Computed values

With DFT (r2SCAN), we obtain for Co16SnSi15 in R3 a formation energy per atom of -0.4 eV/atom.
Calculations on beta-trilithium nitride with hybrid DFT (HSE06) yield a formation energy per atom of -0.4 eV/atom. Experimentally, Li3N (P6/mmm) has a formation enthalpy of -39.42 kcal/mol (298.15 K, weighted mean of two determinations, solution calorimetry).